Computed values

compound & symmetry & case & functional & result \\
\hline
ordered Hf0.25Zr0.75C & Cmmm & - & DFT (PBEsol) & calculated bandgap 0.00 eV \\
ordered GaP0.8Sb0.2 & I-4m2 & - & GFN1-xTB (tight binding) & C44 37.41 GPa; νH 0.290; Vickers hardness HV from an empirical formula 4.883 GPa; longitudinal acoustic velocity (polycrystalline average) 5.123 km s⁻¹; transverse sound velocity vt of the polycrystalline aggregate 2.785 km s⁻¹; Debye temperature (elastic) 322.2 K \\
Ga3Au2Ca & P6/mmm & - & TM & cell volume per atom 18.7 Å³ per atom \\
NiAs-type BaO & - & -1.2% axial strain in the [1-100] direction & rigid-ion Morse (force field) & frequency of the lowest Γ-point optical mode (negative values denote imaginary frequencies) 84.89 cm-1 \\